Calculated properties

Q: What does r2SCAN meta-GGA give for the neutral nickel vacancy in Al₄Ni (space group I4/mmm) (periodic cell with 45 atoms)?
A: The average nearest-neighbor outward relaxation at the defect site is -0.027 angstrom and the largest displacement of a host atom is 0.075 angstrom.

Task: estimate the r2SCAN meta-GGA result for the neutral titanium vacancy (site 1 of 3) in N₆NbTi₃Zr₂ (space group Pmm2) (periodic cell with 48 atoms).
Answer: average nearest-neighbor outward relaxation at the defect site 0.127 angstrom and largest displacement of a host atom 0.138 angstrom

Q: What does r2SCAN meta-GGA give for the neutral gold vacancy (site 1 of 2) in AgAu₆Mg (space group P6̄m2) (periodic cell with 24 atoms)?
A: The average nearest-neighbor outward relaxation at the defect site is -0.051 angstrom and the largest displacement of a host atom is 0.098 angstrom.

Task: estimate the r2SCAN meta-GGA result for the neutral molybdenum vacancy (site 1 of 6) in Mo₁₄TaZr (space group Cmmm) (periodic cell with 32 atoms).
Answer: average nearest-neighbor outward relaxation at the defect site -0.024 angstrom and largest displacement of a host atom 0.042 angstrom

Q: What does r2SCAN meta-GGA give for a neutral indium-on-aluminum antisite (site 2 of 2) in Al₂Ga₃In₃P₈ (space group Pm) (periodic cell with 32 atoms)?
A: The average nearest-neighbor outward relaxation at the defect site is 0.126 angstrom and the largest displacement of a host atom is 0.141 angstrom.

Task: estimate the HSE06 hybrid DFT result for the neutral oxygen vacancy (site 10 of 12) in CrO₁₂TeW₂ (space group P1) (periodic cell with 32 atoms).
Answer: average nearest-neighbor outward relaxation at the defect site -0.023 angstrom and largest displacement of a host atom 0.392 angstrom

Task: estimate the r2SCAN meta-GGA result for a neutral Cd-on-Hg antisite (site 2 of 3) in CdHgSe2 (space group P3m1) (36-atom cell).
Answer: average nearest-neighbor outward relaxation at the defect site -0.018 angstrom and largest displacement of a host atom 0.018 angstrom

Q: What does r2SCAN meta-GGA give for the neutral oxygen vacancy (3-fold site) in BaO₈P₂Sc (space group P3̄m1) (periodic cell with 36 atoms)?
A: The average nearest-neighbor outward relaxation at the defect site is 0.374 angstrom and the largest displacement of a host atom is 0.501 angstrom.

Q: What does r2SCAN meta-GGA give for the neutral iridium vacancy in GaIrO₄ (space group I4₁md) (periodic cell with 24 atoms)?
A: The average nearest-neighbor outward relaxation at the defect site is 0.146 angstrom and the largest displacement of a host atom is 0.257 angstrom.

Q: What does r2SCAN meta-GGA give for the neutral molybdenum vacancy (site 2 of 3) in Mo₃N₂W (space group P4̄m2) (periodic cell with 24 atoms)?
A: The average nearest-neighbor outward relaxation at the defect site is -0.020 angstrom and the largest displacement of a host atom is 0.166 angstrom.

Task: estimate the r2SCAN meta-GGA result for a neutral antimony-on-indium antisite (site 7 of 8) in AsIn₄P₂Sb (space group Pm) (periodic cell with 32 atoms).
Answer: average nearest-neighbor outward relaxation at the defect site 0.107 angstrom and largest displacement of a host atom 0.117 angstrom

Q: What does r2SCAN meta-GGA give for a neutral Fe-on-Co antisite (site 3 of 3) in Fe13Co3 (space group P4/mmm) (32-atom cell)?
A: The average nearest-neighbor outward relaxation at the defect site is 0.019 angstrom and the largest displacement of a host atom is 0.020 angstrom.

Q: What does DFT (PBEsol) give for the neutral lanthanum vacancy (site 2 of 2) in Ge₃La (space group R3̄m) (periodic cell with 48 atoms)?
A: The average nearest-neighbor outward relaxation at the defect site is -0.183 angstrom and the largest displacement of a host atom is 0.281 angstrom.

Q: What does r2SCAN meta-GGA give for a neutral Cu-on-As antisite in Rb2KCu3As2 (space group R-3m) (32-atom cell)?
A: The average nearest-neighbor outward relaxation at the defect site is 0.073 angstrom and the largest displacement of a host atom is 0.585 angstrom.

Q: What does r2SCAN meta-GGA give for a neutral titanium-on-copper antisite in CuRhSnTi (space group F4̄3m) (periodic cell with 32 atoms)?
A: The average nearest-neighbor outward relaxation at the defect site is 0.040 angstrom and the largest displacement of a host atom is 0.064 angstrom.

Task: estimate the r2SCAN meta-GGA result for a neutral arsenic-on-indium antisite (site 2 of 4) in As₄In₇P₃ (space group Imm2) (periodic cell with 28 atoms).
Answer: average nearest-neighbor outward relaxation at the defect site -0.012 angstrom and largest displacement of a host atom 0.036 angstrom

Task: estimate the r2SCAN meta-GGA result for a neutral Sc-on-In antisite in YSc3In2N6 (space group P-3m1) (36-atom cell).
Answer: average nearest-neighbor outward relaxation at the defect site -0.047 angstrom and largest displacement of a host atom 0.052 angstrom

Q: What does r2SCAN meta-GGA give for the neutral palladium vacancy in Cu₂PdSe₄ (space group Imma) (periodic cell with 28 atoms)?
A: The average nearest-neighbor outward relaxation at the defect site is -0.345 angstrom and the largest displacement of a host atom is 0.979 angstrom.

Q: What does r2SCAN meta-GGA give for the neutral copper vacancy (next to 2 Cu and 10 Ni) in Cu₃Ni₈ (space group C2/m) (periodic cell with 33 atoms)?
A: The average nearest-neighbor outward relaxation at the defect site is -0.039 angstrom and the largest displacement of a host atom is 0.051 angstrom.

Q: What does r2SCAN meta-GGA give for the neutral arsenic vacancy (site 3 of 4) in As₂Ga₃P (space group Pm) (periodic cell with 24 atoms)?
A: The average nearest-neighbor outward relaxation at the defect site is -0.116 angstrom and the largest displacement of a host atom is 0.461 angstrom.

Task: estimate the r2SCAN+rVV10 result for a neutral Te vacancy in CaTlTeI (space group R3m) (28-atom cell).
Answer: average nearest-neighbor outward relaxation at the defect site -0.362 angstrom and largest displacement of a host atom 0.778 angstrom

Q: What does DFT (PBEsol) give for a neutral scandium-on-yttrium antisite in InN₃ScY (space group Imm2) (periodic cell with 30 atoms)?
A: The average nearest-neighbor outward relaxation at the defect site is -0.075 angstrom and the largest displacement of a host atom is 0.082 angstrom.

Task: estimate the DFT (PBEsol) result for a neutral cobalt-on-nickel antisite (next to 6 Co, 2 Ni and 4 Ru) in Co₃Ni₂Ru₂ (space group Cm) (periodic cell with 28 atoms).
Answer: average nearest-neighbor outward relaxation at the defect site -0.008 angstrom and largest displacement of a host atom 0.026 angstrom

Task: estimate the r2SCAN meta-GGA result for a neutral germanium-on-scandium antisite (next to 3 As and 3 Te) in As₂GeSc₆Te₃ (space group P1̄) (periodic cell with 36 atoms).
Answer: average nearest-neighbor outward relaxation at the defect site 0.012 angstrom and largest displacement of a host atom 0.067 angstrom